Crystal	Symmetry	System	Method	Remark	Result
ordered W₀.₅Mo₀.₅S₁.₅Se₀.₅	Cm, No. 8	neutral Mo vacancy (VMo), supercell size: 36 atoms, reference: pure elements	SevenNet-0 (machine-learned potential)	doubtful: it includes the strain energy of another functional's geometry	defect formation energy 3.85 eV
Co₆SiGe₂	P6̄2m, No. 189	substitutional Zn impurity at the Ge site (ZnGe), 1 in every 6 substituted	GGA-PBEsol	-	density of states within about 0.4 eV of the Fermi level 1.263 states/eV per atom; spin polarisation near the Fermi level -51.02 %; largest spin moment on one atom 1.036 μB
Ti₃TaWC₅	R3m, No. 160	neutral antisite Ti on the Ta sublattice (TiTa), supercell size: 40 atoms, reference: pure elements	PET-OMat-S (machine-learned potential)	-	defect formation energy -0.52 eV
MoIr	-	(110) film, thickness ≈ 10 Å, indexed as {100} in the underlying cubic cell, Cu substituted for the outermost Ir	r²SCAN	-	density of states within about 0.2 eV of the Fermi level 0.822 states/eV per atom